Computed values

HSE gives a (110) slab of AgBi₃O₄Br₂ [#38] (film thickness 7.8 Å) an ionization potential of 5.88 eV. PET-OMat-S (machine-learned potential) predicts that a neutral Ag vacancy in SrLa2Ag2Al7 [C2/m] (36-atom cell, from the pure elements) has a formation energy of 0.90 eV. GGA-PBEsol gives a (100) slab of YPd₂Sn₂ [#129] (film thickness 4.4 Å) a density of states within about 0.2 eV of the Fermi level of 0.603 states/eV per atom. DFT-LDA predicts that Pb₆TeSe₃Br₄ [#1] (remark: doubtful: it includes the strain energy of another functional's geometry) has an energy of mixing from Pb3Te2Br2 and Pb3Se2Br2 in the C2/m structure of 3.774 meV/atom. HSE gives a (100) slab of ZnP₂ [#33] (film thickness 18.4 Å) an ionization potential of 5.38 eV. HSE predicts that a neutral Cu vacancy in IrRhCuSi [F-43m] (32-atom cell, from the pure elements) (remark: doubtful: it includes the strain energy of another functional's geometry) has a formation energy of 0.22 eV. BEEF-vdW gives a (100) slab of Co₂PtNi₈ [#12] (film thickness 12.3 Å) (remark: doubtful: it includes the strain energy of another functional's geometry) a surface energy of 2.55 J/m2. MS0 predicts that Au4In2SnSb [Pmm2] (remark: doubtful: the cell and its end members may not have kept one structure) has an energy of mixing from Au4In3Sb and Au4Sn3Sb in the Pmm2 structure of 2.702 meV/atom. HISS predicts that Sc2O2ClBr [Pmm2] (remark: doubtful) has an electron effective mass of 1.70 m_e. GGA-PBEsol gives a (112̄0) slab of HfZrAsP [#164] (film thickness 7.4 Å) a work function of 4.06 eV. GGA-PBEsol predicts that As substituting for O (site 2 of 2) in NaHgPO4 [Cmcm] (1 in 16) has a substitution energy of 5.01 eV. rev-vdW-DF2 predicts that a two-dimensional structure of WVS₄ [#51] (2 monolayers) has a density of states within about 0.2 eV of the Fermi level of 0.536 states/eV per atom.